Computed values

[DFT-PBEsol] Ti2RhPtGe2 (space group P-6m2): lowest optical phonon frequency at Γ (imaginary shown as negative) = 78.15 1/cm
[r2SCAN+rVV10] Pt2S2ClF3 (space group #1): lowest optical phonon frequency at Γ (imaginary shown as negative) = 69.86 1/cm
[DFT (r2SCAN)] pyrochlore Lu2Ti2O7, at p = 6 GPa: lowest optical phonon frequency at Γ (imaginary shown as negative) = 32.20 1/cm, average electronic part of the relative permittivity = 5.471, static refractive index n(0) averaged over directions = 2.339, birefringence (ne − no) = 0.000
[DFT-PBEsol] HfTiBS (space group P63mc): lowest optical phonon frequency at Γ (imaginary shown as negative) = 89.37 1/cm, phonon-limited basal-plane resistivity at 300 K = 20.73 μΩ·cm, c-axis electron-phonon resistivity at 300 K = 75.28 μΩ·cm, electron-phonon coupling constant λ = 0.378, electron mean free path at 300 K = 5.168 nm
[DFT-PBEsol] ZnBeSe2 (space group #122), sheared by +4.5% between the [110] and [001] axes: lowest optical phonon frequency at Γ (imaginary shown as negative) = 84.68 1/cm, average electronic part of the relative permittivity = 6.748, static refractive index n(0) averaged over directions = 2.598
[DFT-PBEsol] Rh7Ga (space group #225): lowest optical phonon frequency at Γ (imaginary shown as negative) = 113.2 1/cm
[DFT (r2SCAN)] chalcopyrite BeGeN2, +1.6% equibiaxial strain in (100): lowest optical phonon frequency at Γ (imaginary shown as negative) = 263.4 1/cm, Tr(κL)/3 at 300 K = 66.18 W m-1 K-1, phonon thermal conductivity perpendicular to the c-axis at 300 K = 61.41 W m-1 K-1, c-axis phonon thermal conductivity κph at T = 300 K = 75.70 W m-1 K-1, directionally averaged lattice thermal conductivity at 300 K without isotope scattering = 78.51 W m-1 K-1
[PET-MAD-S 1.6 (machine-learned potential)] 3R-CuInO2, sheared by +3.6% between the [11-20] and [1-100] axes: lowest optical phonon frequency at Γ (imaginary shown as negative) = 122.8 1/cm
[DFT (r2SCAN)] YSc2In3Te6 (space group #12): lowest optical phonon frequency at Γ (imaginary shown as negative) = 37.13 1/cm
[hybrid DFT (HSE06)] SrLiIn4Pd2 (space group #71): lowest optical phonon frequency at Γ (imaginary shown as negative) = 70.87 1/cm
[PET-OMAD-S (machine-learned potential)] Ta5Mo2 (space group R-3m): lowest optical phonon frequency at Γ (imaginary shown as negative) = 99.65 1/cm
[DFT-PBEsol] CaYAg2Ge2 (space group P-3m1): lowest optical phonon frequency at Γ (imaginary shown as negative) = -49.45 1/cm
[DFT-PBEsol] cuprite (Cu2O), uniaxially strained by +0.75% along [111]: lowest optical phonon frequency at Γ (imaginary shown as negative) = 67.40 1/cm
[DFT (r2SCAN)] ordered Zn0.2Cd0.8S0.2Se0.8 (space group #44), sheared by +1.5% between the [100] and [010] axes: lowest optical phonon frequency at Γ (imaginary shown as negative) = 34.32 1/cm
[DFT-PBEsol] Re3N (space group #187): lowest optical phonon frequency at Γ (imaginary shown as negative) = 126.3 1/cm
[DFT-PBEsol] Na2YAsO4 (space group #10): lowest optical phonon frequency at Γ (imaginary shown as negative) = -270.8 1/cm, average electronic part of the relative permittivity = 4.812, static refractive index n(0) averaged over directions = 2.194
[DFT-PBEsol] CsRb2InI6 (space group #146): lowest optical phonon frequency at Γ (imaginary shown as negative) = 24.83 1/cm, average electronic part of the relative permittivity = 3.361, static refractive index n(0) averaged over directions = 1.833
[hybrid DFT (HSE06)] Cd3Pt4Zn (space group I4/mmm): lowest optical phonon frequency at Γ (imaginary shown as negative) = 69.99 1/cm
[BEEF-vdW] ordered Hg0.4Zn0.6Se0.8Te0.2 (space group #160): lowest optical phonon frequency at Γ (imaginary shown as negative) = 15.58 1/cm
[PET-MAD-S 1.6 (machine-learned potential)] HfTaNb2Ge2 (space group I4mm): lowest optical phonon frequency at Γ (imaginary shown as negative) = 77.71 1/cm
[rev-vdW-DF2] alpha-Bi2Te3, +3% axial strain along [11-20] at fixed cross-section: lowest optical phonon frequency at Γ (imaginary shown as negative) = 37.59 1/cm
[DFT-PBEsol] TlKHgTe (space group #216): lowest optical phonon frequency at Γ (imaginary shown as negative) = 38.80 1/cm, birefringence (ne − no) = 0.000
[DFT-PBEsol] BaPdTe (space group #216): lowest optical phonon frequency at Γ (imaginary shown as negative) = 55.09 1/cm
[DFT-PBEsol] MgIrSb (space group #216): lowest optical phonon frequency at Γ (imaginary shown as negative) = 153.5 1/cm